DFT results

DFT-r2SCAN predicts that ordered Be2Zr0.5Ti0.5 (Immm) (remark: without LO-TO splitting) has a highest-frequency Γ mode without LO–TO splitting of 636 1/cm.

DFT-r2SCAN gives dimagnesium silicate (Mg2SiO4) (Cmc21) (under 5 GPa pressure) a unit-cell parameter a of 2.743 Å, a b-axis length of 9.287 Å, a c lattice constant of 9.296 Å, a crystal density of 3.946 g/cc, an average nearest-neighbor distance of 1.834 Å and a shortest Si nearest-neighbour distance of 1.703 Å. In the lab, Mg2SiO4 (olivine, Pnma) at ambient pressure shows a density of 3.21 g/cm³.